Calculated properties

Q: What does r2SCAN meta-GGA give for Pt8GeSi2 (C2/m)?
A: The C44 is 41.1 GPa, the C55 is 67.2 GPa, the C66 is 96.2 GPa, the C15 is -8.3 GPa, the C25 is -22.8 GPa and the C35 is 44.5 GPa.

Task: estimate the r2SCAN meta-GGA result for ClMoO4Tm (#12).
Answer: C44 16.9 GPa, C55 39.6 GPa, C66 3.3 GPa, C15 9.5 GPa, C25 -2.1 GPa and C35 -3.9 GPa

Task: estimate the r2SCAN meta-GGA result for AlCa3Zn3 (#12).
Answer: C11 55.1 GPa, C12 39.3 GPa, C13 28.8 GPa, C22 66.2 GPa, C23 21.6 GPa and C33 77.8 GPa

Task: estimate the r2SCAN meta-GGA result for Al11IrLa (#12).
Answer: C44 48.7 GPa, C55 49.5 GPa, C66 58.6 GPa, C15 0.6 GPa, C25 -14.5 GPa and C35 5.5 GPa

Task: estimate the r2SCAN+rVV10 result for AgBa2NZn (#11).
Answer: C11 36.7 GPa, C12 28.4 GPa, C13 21.7 GPa, C22 59.2 GPa, C23 27.1 GPa and C33 38.6 GPa

Q: What does r2SCAN meta-GGA give for Ba3O9WY2 (#164)?
A: The C11 is 226 GPa, the C12 is 80.8 GPa, the C13 is 88.0 GPa, the C33 is 222 GPa, the C44 is 84.1 GPa and the C14 is -22.0 GPa.

Q: What does r2SCAN meta-GGA give for Pd9Sn2V (#123)?
A: The C11 is 238 GPa, the C12 is 138 GPa, the C13 is 138 GPa, the C33 is 237 GPa, the C44 is 80.7 GPa and the C66 is 82.5 GPa.

Task: estimate the r2SCAN meta-GGA result for Mn5Co6Ga (Cmmm).
Answer: C44 158 GPa, C55 160 GPa and C66 79.8 GPa

Task: estimate the r2SCAN meta-GGA result for Sc2Ni12P7 (P-6).
Answer: C11 309 GPa, C12 156 GPa, C13 137 GPa, C33 279 GPa and C44 69.9 GPa

Q: What does r2SCAN meta-GGA give for ordered BaGe0.5Si0.5 (#38)?
A: The C44 is 17.9 GPa, the C55 is 10.3 GPa and the C66 is 42.8 GPa.

Q: What does r2SCAN+rVV10 give for BeBr5Cs3 (#140)?
A: The C11 is 23.0 GPa, the C12 is 9.4 GPa, the C13 is 11.9 GPa, the C33 is 26.9 GPa, the C44 is 11.6 GPa and the C66 is 10.0 GPa.

Task: estimate the r2SCAN+U result for MnO6TaZn2 (#1).
Answer: C24 24.3 GPa, C25 -5.9 GPa, C26 12.2 GPa, C34 27.9 GPa, C35 -13.7 GPa and C36 2.0 GPa

Q: What does r2SCAN meta-GGA give for CaPtAgAl5 (Imm2)?
A: The C44 is 45.0 GPa, the C55 is 48.1 GPa and the C66 is 49.2 GPa.

Task: estimate the r2SCAN meta-GGA result for SrLa8Ir4 (C2/m).
Answer: C11 51.4 GPa, C12 27.4 GPa, C13 19.5 GPa, C22 72.3 GPa, C23 29.8 GPa and C33 46.3 GPa

Q: What does r2SCAN meta-GGA give for AgO6UV (#14)?
A: The C46 is -5.5 GPa.

Task: estimate the r2SCAN meta-GGA result for Au2ScSi2Y (#156).
Answer: C11 220 GPa, C12 100 GPa, C13 77.6 GPa, C33 123 GPa, C44 64.9 GPa and C14 3.8 GPa

Q: What does r2SCAN meta-GGA give for In2Pd9Zn (#123)?
A: The C11 is 182 GPa, the C12 is 152 GPa, the C13 is 158 GPa, the C33 is 178 GPa, the C44 is 65.9 GPa and the C66 is 62.3 GPa.

Task: estimate the r2SCAN+rVV10 result for Hf2S6Ti (#12).
Answer: C11 39.6 GPa, C12 15.8 GPa, C13 29.7 GPa, C22 153 GPa, C23 22.0 GPa and C33 110 GPa

Task: estimate the r2SCAN meta-GGA result for MnV2W (#123).
Answer: C11 308 GPa, C12 56.8 GPa, C13 75.4 GPa, C33 311 GPa, C44 101 GPa and C66 94.5 GPa

Task: estimate the r2SCAN meta-GGA result for AlGa2Ni5 (#65).
Answer: C11 231 GPa, C12 165 GPa, C13 165 GPa, C22 272 GPa, C23 127 GPa and C33 281 GPa

Q: What does r2SCAN meta-GGA give for NiPt5 (#12)?
A: The C44 is 71.1 GPa, the C55 is 100 GPa, the C66 is 91.7 GPa, the C15 is -7.7 GPa, the C25 is 8.5 GPa and the C35 is 4.3 GPa.

Task: estimate the r2SCAN meta-GGA result for BrEu3O4 (#63).
Answer: C44 27.4 GPa, C55 54.3 GPa and C66 14.4 GPa

Q: What does r2SCAN meta-GGA give for C2Ga2MoTi3 (#156)?
A: The C11 is 336 GPa, the C12 is 79.8 GPa, the C13 is 89.4 GPa, the C33 is 308 GPa, the C44 is 126 GPa and the C14 is -3.9 GPa.

Q: What does r2SCAN meta-GGA give for CaF6Se (#148)?
A: The C11 is 25.8 GPa, the C12 is -7.9 GPa, the C13 is 13.1 GPa, the C33 is 44.8 GPa, the C44 is 28.9 GPa and the C14 is -14.0 GPa.